DFT results

[GGA-PBEsol] rock-salt MgS, -3% uniaxial deformation along [110]: density = 2.740 g/cm³, mean distance to the nearest neighbour = 2.561 Å, shortest distance from S to its first shell of neighbours = 2.561 Å, longest distance from S to its first shell of neighbours = 2.605 Å, mean transverse strain = 0.668 %; vs lab value: unstrained MgS (cubic, Fm-3m): density 2.68 g/cm³ (theoretical density)
[r2SCAN meta-GGA] CSi3 (space group P3m1): density = 2.717 g/cm³, mean distance to the nearest neighbour = 2.026 Å, lattice constant a = 3.404 Å, lattice constant c = 5.863 Å, mean distance from the C site to its 4 nearest neighbours = 2.010 Å